Computed values

- MnP-type nickel monosilicide(001) slab, film thickness 11.0 Å: DFT (r2SCAN) mean density of states in a window of roughly ±0.2 eV centred on E$_{F}$ 0.355 states/eV per atom